Computed values

Calculations on C10H20N2O6 in P21/c with r²SCAN+rVV10 yield an energy above hull (E_hull) of 166 meV per atom, a cohesive energy (E_coh) of 4.40 eV/atom and a density of 1.37 g/cm3.

Calculations on LaCu5P3 in Cmcm with r2SCAN yield a principal component of the electric field gradient at the lanthanum site of 4.60 ×10²¹ V/m², a quadrupole asymmetry parameter for lanthanum of 0.32, an absolute value of eQV_zz/h at the lanthanum nucleus of 22.9 MHz and a highest La NQR frequency of 4.85 MHz.